Hg2As3Br in C2/c was studied in HSE, where its calculated VBM–CBM gap equals 1.50 eV.

Within r²SCAN, the (001) surface of RuRh16Pt7 in Cm is found to have a surface formation energy of 2.45 J/m^2.